DFT results

Te2SO7 (space group Pmn21, no. 31)
functional: r2SCAN+rVV10
theoretical offset of the lowest direct gap above the band gap E_g in a free-standing single layer: 0.20 eV
ionisation energy of a free-standing layer: 8.56 eV
vacuum potential step across an isolated monolayer: 0.00 eV
theoretical band gap shift of the free-standing single layer relative to the bulk: -0.04 eV
2D magnetization M_2D of a freestanding layer: 0 μB per nm²

TbP (space group Fm-3m)
functional: PBE
remark: 4f moments left out
magnetization M: 0.00 Bohr magnetons per atom

CoRbO2 (space group Pna21, no. 33)
functional: r2SCAN+U
atomic volume: 16.4 A^3/atom

Rh2BaB2C (space group I4/mmm, no. 139)
functional: r2SCAN
ρ_calc: 7.60 g/cm3
formation energy ΔE_cp relative to the most competing phases: 225 meV atom⁻¹
cohesion energy: 5.74 eV/atom
total DOS at the Fermi energy: 0.66 per eV per atom

Bi2Ag3Cs3 (space group R-3m, no. 166)
functional: an optimally tuned hybrid (PBE-based)
optimally tuned short-range exact-exchange fraction: 28.9 %
Wannier spread Ω of the orbital used for tuning: 5.08 Å²

Ca2Pt9B6 (space group R-3m)
functional: r2SCAN
atomic volume: 15.0 A^3/atom

NaGeO5As (space group C2/c, no. 15)
functional: r2SCAN
formation enthalpy: -1.71 eV/atom

VMnLiO4 (space group Cmcm, no. 63)
functional: HSE06
HSE06 band gap: 3.53 eV

CoSbS (space group P213, no. 198), spin-restricted
functional: PBE
ρ_calc: 7.07 g/cm3
cohesion energy: 3.94 eV/atom
measured: CoSbS (ullmannite type, high-pressure modification, P213): density 7.08 g/cm³ (298 K, X-ray density)

LiOH (space group P4122)
functional: optB86b-vdW
formation enthalpy: -1.62 eV/atom
measured: LiOH (P4/nmm): formation enthalpy -487.23 kJ/mol (298 K)

Lu3Tl2AsTe4 (space group R-3m, no. 166)
functional: HSE06
theoretical smallest direct band-gap energy E_g,dir: 1.58 eV

Ni4TaSi2 (space group P42/mnm, no. 136)
functional: r2SCAN
ρ_calc: 9.43 g/cm3
formation energy ΔE_cp relative to the most competing phases: 116 meV atom⁻¹
cohesion energy: 5.61 eV/atom
total DOS at the Fermi energy: 0.69 per eV per atom

AlVN2 (space group R-3m)
functional: r2SCAN
formation enthalpy: -1.30 eV/atom

TlRbSe (space group C2/m, no. 12)
functional: r2SCAN+rVV10
atomic volume: 34.3 A^3/atom

Ca3AsBr3 (space group Pm-3m)
functional: PBE
atomic volume: 30.2 A^3/atom

iridarsenite (IrAs2), spin-restricted
functional: r2SCAN
ρ_calc: 10.73 g/cm3
cohesion energy: 4.83 eV/atom
measured: IrAs2 (iridarsenite, P21/c): density 10.92 g/cm³

MgTe2 (space group Pnnm)
functional: r2SCAN
magnetization M: 0.00 Bohr magnetons per atom

Ca4BiBr5 (space group C2/m)
functional: r2SCAN+rVV10
magnetization M: 0.00 Bohr magnetons per atom

Ru2YP2 (space group I4/mmm, no. 139)
functional: PBE
ρ_calc: 7.44 g/cm3
formation energy ΔE_cp relative to the most competing phases: -37 meV atom⁻¹
cohesion energy: 5.98 eV/atom
total DOS at the Fermi energy: 0.40 per eV per atom

Hg3Te2I2 (space group I213, no. 199)
functional: HSE06
theoretical band gap E_g: 2.42 eV
measured: Hg3Te2I2 (C2/c): band gap 1.93 eV (direct)

SnHf2S6 (space group P-3m1, no. 164)
functional: PBE
formation enthalpy: -1.18 eV/atom

Co4S5 (space group I-4, no. 82)
functional: r2SCAN
largest site-resolved magnetic moment: 1.94 Bohr magnetons
volume magnetization μ_0M: 0.00 T
modulus of the electron spin polarization P(E_F): 0.0 %
energy of the lowest non-ferromagnetic order relative to the ferromagnetic state: -154 meV per magnetic atom

Ca2TlRbF6 (space group Fm-3m, no. 225)
functional: r2SCAN0
atomic volume: 17.5 A^3/atom

KBrF6 (space group F-43m, no. 216)
functional: PBE0
theoretical smallest direct band-gap energy E_g,dir: 6.06 eV
ρ_calc: 2.46 g/cm3
formation energy ΔE_cp relative to the most competing phases: 24 meV atom⁻¹